compound, symmetry, case, method, remark, result
VC, Fm-3m, "in tension along [100], other stresses relaxed", r2SCAN, -, volume change at 1% tensile strain 0.6 %; volume change at 2.5% tensile strain 1.6 %
ruthenium metal (Ru), Fm-3m, "biaxial tension, εxx = εyy, σzz = 0, z ⊥ (111)", r2SCAN, "run without spin, though a magnetic state lies lower at the highest stress", volume strain εV at 0.8% in-plane biaxial strain 1.2 %; volume strain εV at 2% in-plane biaxial strain 3.1 %
CoSn, P6/mmm, "CoSn-type, (0001)[-12-10] shear, other stress components relaxed", r2SCAN, "run without spin, though a magnetic state lies lower at the highest stress", volumetric strain at a shear strain of 1.4% 0.0 %; volumetric strain at a shear strain of 3.5% 0.1 %; volumetric strain at a shear strain of 7% 0.3 %; volumetric strain at a shear strain of 10.5% 0.6 %; volumetric strain at a shear strain of 14% 1.1 %; volumetric strain at a shear strain of 17.5% 1.6 %
indium(III) phosphide (InP), F-43m, "ordered alloy with Bi on 1 of 8 P sites, cell formula In8P7Bi, SG F-43m, charge 0, shear plane (111), shear direction [11-2], other σij = 0", r2SCAN, -, volumetric strain at a shear strain of 1.4% 0.0 %; volumetric strain at a shear strain of 3.5% 0.0 %; volumetric strain at a shear strain of 7% -0.1 %; volumetric strain at a shear strain of 10.5% -0.3 %; volumetric strain at a shear strain of 14% -0.6 %; volumetric strain at a shear strain of 17.5% -1.0 %